Calculated properties

Sn0.56Si0.3Al0.14O1.93 glass was studied in r2SCAN+rVV10 (remark: a learned potential made the glass), where its Cahill-Pohl minimum thermal conductivity at 300 K equals 1.0 W/m·K, its high-T Cahill-Watson-Pohl minimum thermal conductivity equals 1.1 W/m·K, its longitudinal sound velocity vl equals 5.31 km s⁻¹ and its S-wave velocity equals 2.91 km s⁻¹.
Within r2SCAN+rVV10, Ge0.38As0.31Se0.31 glass (remark: a learned potential made the glass; its conductivities tend to be high) is found to have a Cahill-Pohl minimum thermal conductivity at 300 K of 0.40 W/m·K, a high-T Cahill-Watson-Pohl minimum thermal conductivity of 0.41 W/m·K, a longitudinal sound velocity vl of 3.04 km s⁻¹ and a S-wave velocity of 1.71 km s⁻¹.
Within r2SCAN+rVV10, HfOxNy glass (O:N = 52:48) (remark: a learned potential made the glass) is found to have a Cahill-Pohl minimum thermal conductivity at 300 K of 0.92 W/m·K, a high-T Cahill-Watson-Pohl minimum thermal conductivity of 1.0 W/m·K, a longitudinal sound velocity vl of 4.88 km s⁻¹ and a S-wave velocity of 2.54 km s⁻¹.
Within r2SCAN+rVV10, Ge0.19Sb0.49S0.32 glass (remark: a learned potential made the glass; its conductivities tend to be high) is found to have a Cahill-Pohl minimum thermal conductivity at 300 K of 0.35 W/m·K, a high-T Cahill-Watson-Pohl minimum thermal conductivity of 0.36 W/m·K, a longitudinal sound velocity vl of 2.83 km s⁻¹ and a S-wave velocity of 1.59 km s⁻¹.
Within r2SCAN+rVV10, amorphous Zn53In34Al13 oxide (remark: a learned potential made the glass) is found to have a Cahill-Pohl minimum thermal conductivity at 300 K of 0.96 W/m·K, a high-T Cahill-Watson-Pohl minimum thermal conductivity of 1.1 W/m·K, a longitudinal sound velocity vl of 5.29 km s⁻¹ and a S-wave velocity of 2.63 km s⁻¹.
Within r2SCAN+rVV10, As0.1Sb0.24Te0.58Se0.08 glass (remark: a learned potential made the glass; its conductivities tend to be high) is found to have a Cahill-Pohl minimum thermal conductivity at 300 K of 0.24 W/m·K, a high-T Cahill-Watson-Pohl minimum thermal conductivity of 0.24 W/m·K, a longitudinal sound velocity vl of 2.20 km s⁻¹ and a S-wave velocity of 1.18 km s⁻¹.
Within r2SCAN+rVV10, Ta0.52Zn0.19Ti0.17Ge0.12O2.07 glass (remark: a learned potential made the glass) is found to have a Cahill-Pohl minimum thermal conductivity at 300 K of 0.87 W/m·K, a high-T Cahill-Watson-Pohl minimum thermal conductivity of 0.95 W/m·K, a longitudinal sound velocity vl of 4.49 km s⁻¹ and a S-wave velocity of 2.45 km s⁻¹.
Hf0.39Zr0.36La0.25O1.875 glass was studied in r2SCAN+rVV10 (remark: a learned potential made the glass), where its Cahill-Pohl minimum thermal conductivity at 300 K equals 0.90 W/m·K, its high-T Cahill-Watson-Pohl minimum thermal conductivity equals 1.0 W/m·K, its longitudinal sound velocity vl equals 5.06 km s⁻¹ and its S-wave velocity equals 2.57 km s⁻¹.
SiZrAlOxNy glass (Si:Zr:Al = 66:22:12, O:N = 34:66) was studied in r2SCAN+rVV10 (remark: a learned potential made the glass), where its Cahill-Pohl minimum thermal conductivity at 300 K equals 1.3 W/m·K, its high-T Cahill-Watson-Pohl minimum thermal conductivity equals 1.7 W/m·K, its longitudinal sound velocity vl equals 7.73 km s⁻¹ and its S-wave velocity equals 4.32 km s⁻¹.
Ge0.32Sb0.26Te0.28Se0.14 glass was studied in r2SCAN+rVV10 (remark: a learned potential made the glass; its conductivities tend to be high), where its Cahill-Pohl minimum thermal conductivity at 300 K equals 0.30 W/m·K, its high-T Cahill-Watson-Pohl minimum thermal conductivity equals 0.31 W/m·K, its longitudinal sound velocity vl equals 2.57 km s⁻¹ and its S-wave velocity equals 1.42 km s⁻¹.
amorphous Zn53Sn30Si17 oxide was studied in r2SCAN+rVV10 (remark: a learned potential made the glass), where its Cahill-Pohl minimum thermal conductivity at 300 K equals 0.99 W/m·K, its high-T Cahill-Watson-Pohl minimum thermal conductivity equals 1.1 W/m·K, its longitudinal sound velocity vl equals 5.18 km s⁻¹ and its S-wave velocity equals 2.71 km s⁻¹.
amorphous Ge20Sb13Te67 was studied in r2SCAN+rVV10 (remark: a learned potential made the glass; its conductivities tend to be high), where its Cahill-Pohl minimum thermal conductivity at 300 K equals 0.25 W/m·K, its high-T Cahill-Watson-Pohl minimum thermal conductivity equals 0.26 W/m·K, its longitudinal sound velocity vl equals 2.33 km s⁻¹ and its S-wave velocity equals 1.26 km s⁻¹.
amorphous Zr76Hf14Ta10 oxide was studied in r2SCAN+rVV10 (remark: a learned potential made the glass), where its Cahill-Pohl minimum thermal conductivity at 300 K equals 1.0 W/m·K, its high-T Cahill-Watson-Pohl minimum thermal conductivity equals 1.2 W/m·K, its longitudinal sound velocity vl equals 5.45 km s⁻¹ and its S-wave velocity equals 2.88 km s⁻¹.
Si–C–N glass (23 at.% Si, 59 at.% C and 18 at.% N, mass density 2.581 g cm⁻³) was studied in r2SCAN+rVV10 (remark: a learned potential made the glass), where its Cahill-Pohl minimum thermal conductivity at 300 K equals 1.7 W/m·K, its high-T Cahill-Watson-Pohl minimum thermal conductivity equals 2.7 W/m·K, its longitudinal sound velocity vl equals 10.8 km s⁻¹ and its S-wave velocity equals 6.28 km s⁻¹.
Within r2SCAN+rVV10, Ge0.22Sb0.22Se0.56 glass (remark: a learned potential made the glass; its conductivities tend to be high) is found to have a Cahill-Pohl minimum thermal conductivity at 300 K of 0.28 W/m·K, a high-T Cahill-Watson-Pohl minimum thermal conductivity of 0.28 W/m·K, a longitudinal sound velocity vl of 2.37 km s⁻¹ and a S-wave velocity of 1.27 km s⁻¹.
In0.52Ga0.48O1.5 glass was studied in r2SCAN+rVV10 (remark: a learned potential made the glass), where its Cahill-Pohl minimum thermal conductivity at 300 K equals 0.95 W/m·K, its high-T Cahill-Watson-Pohl minimum thermal conductivity equals 1.1 W/m·K, its longitudinal sound velocity vl equals 5.05 km s⁻¹ and its S-wave velocity equals 2.63 km s⁻¹.